## bare (110) face of RuAl, surface Ru atom (bonded to H, 6 Al and 4 Ru; level with the adsorbate-free surface's top heavy atom) beside reacted Si(OEt)4 (split into C6H15O3Si (on Al and Ru) and C2H5O (on Al and Ru)), adsorption density 1.00 nm⁻²
r²SCAN ΔSCF on r²SCAN+rVV10 geometries results
remark: its lab check passed, but had no case like this; other products may be lower
Ru 3d5/2 core-level shift with respect to the substrate line: -0.24 eV
Ru 3d5/2 CLS in the initial-state approximation, relative to the substrate peak: -0.14 eV
Ru 3d5/2 XPS shift due to final-state effects, measured from the substrate's own peak: -0.10 eV